Simulation summary

## cupric selenate (space group Pnma), (110) face
r²SCAN+U+rVV10 results
surface energy σ: 0.66 J/m²

## FeCo4Al (space group C2/m), (20-1) face
r²SCAN results
surface energy σ: 2.38 J/m²